DFT results

DFT-LDA run on Ba3PbO5 [P-43m] finished: electron effective mass = 0.39 mₑ
HSE06 hybrid DFT run on Cd3Mg3TeS3Se2 [Cm] finished: calculated band gap = 2.12 eV
HSE06+D3(BJ) run on C26H16O2 [P21/c], +2% biaxial strain in the (010) plane (remark: doubtful: the cell isn't fully relaxed) finished: calculated band gap = 2.62 eV
GW (G0W0 from HSE06) run on InBN2 [P3m1] finished: calculated direct gap Eg,dir = 2.111 eV
MS-PBEl run on CaTiMnP2 [I-4m2] finished: electronic density of states near the Fermi level (within about 0.2 eV) = 0.525 states/eV per atom, DOS spin polarization near EF = 2.77 %, maximum atom-resolved spin moment = 2.819 μB
r2SCAN meta-GGA run on GdSn3 [P4/mmm], -1.5% uniaxial strain along [110], other dimensions held finished: electronic density of states near the Fermi level (within about 0.4 eV) = 0.494 states/eV per atom, maximum atom-resolved spin moment = 7.179 μB, strain energy Es = 1.870 meV/atom, σ (uniaxial, tension positive) = -1.532 GPa
DFT (PBEsol) run on MgAg2GeTe4 [Ama2] finished: E_f = -0.21 eV atom⁻¹
r2SCAN+SOC run on Sr2IrPt3Al4 [P-4m2] finished: E_f = -0.99 eV atom⁻¹
DFT (PBEsol) run on MgFeIr2 [Fm-3m] finished: second-order elastic constant C12 = 171.2 GPa, second-order elastic constant C44 = 134.3 GPa, maximum atom-resolved spin moment = 3.089 μB, VRH Poisson's ratio = 0.297, longitudinal wave speed cL in a polycrystal = 4.989 km/s, polycrystalline shear wave velocity = 2.680 km/s
DFT (PBEsol) run on InAl5NAs5 [Pmm2] finished: hole effective mass (harmonic mean over directions) = 0.254 mₑ, G_VRH = 40.06 GPa, VRH Young's modulus = 102.9 GPa, VRH Poisson's ratio = 0.285, theoretical Vickers hardness (Hv, empirical model) = 6.048 GPa
r2SCAN meta-GGA run on W [P63/mmc] finished: electronic density of states near the Fermi level (within about 0.2 eV) = 0.869 states/eV per atom, average Fermi velocity = 5.531 10⁵ m/s, E − E(Pm-3n) = 463.2 meV/atom
AM05 run on ScZrP2 [Fd-3m] (remark: doubtful: it includes the strain energy of another functional's geometry) finished: E_f = -1.48 eV atom⁻¹
HSE06 hybrid DFT run on Fr9Bi2Sb [Immm] finished: calculated band gap = 0.18 eV
vdW-DF-C09 run on PbF4 [C2/c] finished: calculated band gap = 0.97 eV
DFT (PBEsol) run on Na2MgSnSSe3 [Cm] finished: E_f = -0.85 eV atom⁻¹
HSE06 hybrid DFT run on TaCu5 [C2/m] finished: E_f = 0.14 eV atom⁻¹